DFT results

Within ωB97M-V//r²SCAN+rVV10, the reaction Y* + F* + Sn(acac)2(g) → Y(acac)* + SnF(acac)(g) at the added Y atom (originally bonded to 6 F) on YF3(010) slab with one more YF3 unit (1.66 nm² cell) (remark: not checked against measurements) is found to have a reaction energy of the ligand's uptake of -0.70 eV. Within r²SCAN on HSE06 geometries, P on Si's site next to vanadium (V, which isn't a vacancy) on Si's site in 4H-SiC (P63mc) (4H polytype, charge 0, spin 1, on the quasi-cubic site of Si and the quasi-cubic site of Si, about C1 symmetry, nucleus: Si with 4 C at 1.85 to 1.90 Å, 3.09 Å from the atom with the most spin) (remark: the isotropic part lacks core polarization) is found to have a ²⁹Si isotropic hyperfine coupling constant of -19.5 MHz and an axial spin-dipolar term b of the ²⁹Si A-tensor (A∥ = a_iso + 2b) of -1.14 MHz. Within r2SCAN meta-GGA, iodine trapped by the nitrogen vacancy in TaN (P-6m2, #187) (I next to 6 Ta and 8 N) is found to have a q_Bader(I) of -0.65 e and an iodine atomic volume V from Bader partitioning of 17.6 Å³. Within PBEsol on HSE06 geometries, a complex of yttrium at the hafnium position and tungsten at the hafnium position (Y_Hf–W_Hf) in baddeleyite-type HfO2 (charge -1, spin 1, about C1 symmetry, nucleus: Hf with 7 O at 2.00 to 2.29 Å, 3.4 Å from the atom with the most spin) is found to have a net spin within the atom's Voronoi cell of 0.020 electrons.